MgBePH [P3m1, No. 156]
functional: PBEsol
V/N: 11.8 Å³/atom

BaCaCu [I4mm, No. 107]
functional: PBEsol
DOS near E$_{F}$ (about ±0.2 eV): 1.021 states/eV per atom
Fermi-surface average of v$_{F}$: 3.321 10⁵ m/s
shear modulus (VRH average): 12.41 GPa
isotropic Young's modulus in the Voigt–Reuss–Hill (VRH) scheme: 31.22 GPa
elastic stiffness constant C$_{11}$: 44.61 GPa
elastic stiffness constant C$_{12}$: 12.26 GPa

ZrTaC2 [R-3m]
functional: r2SCAN-L
V/N: 12.0 Å³/atom

SnGe [Imm2, No. 44]
functional: PBEsol
calculated band-gap energy: 0.00 eV

Ta$_{6}$O [C2/m, No. 12]
functional: r2SCAN
min. Ta–1NN distance: 2.055 Å
longest Ta bond length in the first coordination shell: 2.260 Å

SrPdCd [P-6m2]
functional: vdW-DF3-opt1
remark: doubtful: it includes the strain energy of another functional's geometry
ΔE$_{f}$: -0.52 eV atom⁻¹

chalcopyrite ZnGeAs$_{2}$, -3% uniaxial strain along [100]
functional: SevenNet-0 (machine-learned potential)
strain energy: 2.172 meV/atom
uniaxial stress σ (positive in tension): -0.961 GPa

RbNaZn$_{2}$As$_{2}$ [P$\bar{3}$m1, No. 164]
functional: PET-OMat-S (machine-learned potential)
lowest zone-center optical phonon frequency (negative if imaginary): 44.54 cm⁻¹

Nb$_{6}$MoW$_{3}$ [Amm2, No. 38]
functional: r2SCAN
length of lattice vector a: 4.580 Å
b-axis lattice constant: 4.572 Å
c: 16.25 Å
calculated density: 11.76 g/cc
average distance from each atom to its closest neighbor: 2.779 Å

MgNbCo$_{2}$ [P4/mmm, No. 123]
functional: r2SCAN-L
V/N: 14.3 Å³/atom

half-Heusler TaCoSn
functional: PBEsol
V/N: 17.0 Å³/atom

Ga$_{3}$SbN$_{2}$ [Cmc2$_{1}$, No. 36]
functional: LDA
V/N: 15.3 Å³/atom

Rb$_{3}$K$_{3}$OSe$_{2}$ [Fmm2, No. 42]
functional: LDA
ΔE$_{f}$: -1.14 eV atom⁻¹

Rb2Pt [Fm-3m]
functional: PBEsol
remark: doubtful
harmonic average of the effective mass of holes over crystal directions: 5.244 m_e

Zn4SSe3 [Cm]
functional: B1WC
calculated band-gap energy: 2.38 eV

Ba$_{2}$LaLuPd$_{4}$P$_{4}$ [C2/m, No. 12]
functional: r2SCAN+SOC
remark: doubtful: it includes the strain energy of another functional's geometry
mixing energy relative to BaLaPd$_{2}$P$_{2}$ and BaLuPd$_{2}$P$_{2}$ in the P$\bar{3}$m1 structure: 15.25 meV/atom

PtNi5 [P-6m2], -1.5% biaxial strain in the (0001) plane
functional: PBEsol+SOC
DOS near E$_{F}$ (about ±0.2 eV): 2.006 states/eV per atom
largest local magnetic moment (spin contribution): 0.667 μ_B
largest orbital moment magnitude on any atom: 0.059 μ_B

Be$_{2}$SSe [P$\bar{4}$m2, No. 115], -1% biaxial strain in the (100) plane
functional: PET-OMAD-S+D3(BJ) (machine-learned potential)
strain energy: 1.909 meV/atom
mean in-plane stress σ$_{∥}$ (positive = tensile): -2.045 GPa

wurtzite ZnTe [P6$_{3}$mc, No. 186], -1.2% biaxial strain in the (0001) plane
functional: r2SCAN
length of lattice vector a: 4.261 Å
c: 7.145 Å
calculated density: 5.704 g/cc
average distance from each atom to its closest neighbor: 2.629 Å
min. Zn–1NN distance: 2.629 Å
longest Zn bond length in the first coordination shell: 2.646 Å
observed: unstrained ZnTe (F-43m): density 5.6 g/cm³; unstrained ZnTe (wurtzite, P63mc): a = 4.31, c = 7.09 Å (298 K)

TiPtCuZn [I-4m2]
functional: LDA
remark: doubtful: it includes the strain energy of another functional's geometry
ΔE$_{f}$: -0.50 eV atom⁻¹

MgZn2Cl6 [C2/m]
functional: HSE06+D3(BJ)
ΔE$_{f}$: -1.59 eV atom⁻¹

Y$_{2}$GaAl [Fm$\bar{3}$m, No. 225]
functional: PBEsol
remark: without LO-TO splitting
ω$_{max}$(Γ): 253 cm⁻¹

Hf$_{3}$ZrMo$_{2}$N$_{6}$ [P$\bar{6}$m2, No. 187]
functional: SCAN
DOS near E$_{F}$ (about ±0.4 eV): 0.495 states/eV per atom

Ga$_{2}$InB$_{2}$P$_{5}$ [Cm, No. 8]
functional: HSE06
V/N: 17.3 Å³/atom

Mg$_{6}$ZnO$_{7}$ [I4/mmm, No. 139], +0.8% biaxial strain in the (110) plane
functional: rigid-ion Morse (force field)
V/N: 9.6 Å³/atom

Hf$_{2}$ScN [P6$_{3}$/mmc, No. 194], -1.2% uniaxial strain along [11-20]
functional: HSE06
calculated band-gap energy: 0.00 eV

NaAgAl$_{2}$S$_{4}$ [I$\bar{4}$, No. 82]
functional: DD-RSH-CAM
calculated band-gap energy: 4.46 eV

delafossite ScCuO$_{2}$ [R$\bar{3}$m, No. 166]
functional: PET-OMat-S (machine-learned potential)
remark: without LO-TO splitting
ω$_{max}$(Γ): 670 cm⁻¹

Sr$_{4}$IrRu [P4/mmm, No. 123]
functional: OFR2
V/N: 30.8 Å³/atom

K2CrH5 [P4/mmm]
functional: HSE06
remark: not the ground state
ΔE$_{f}$: -0.24 eV atom⁻¹

RbK2Cu3Cl6 [#12]
functional: r2SCAN
K–neighbour distance averaged over the 6 closest atoms: 3.137 Å
Rb–neighbour distance averaged over the 6 closest atoms: 3.291 Å

Sr$_{3}$TaN$_{3}$ [Cmcm, No. 63], on the lattice of Ca3TaN3
functional: HSE06
calculated band-gap energy: 1.49 eV